Computed values

## Sc2SeTe2 [R3m], +1.2% biaxial strain in the (0001) plane
r2SCAN+rVV10 results
directionally averaged hole effective mass (harmonic mean): 0.330 mₑ
elastic strain energy: 2.342 meV per atom
half-trace of the in-plane stress tensor (compression negative): 1.166 GPa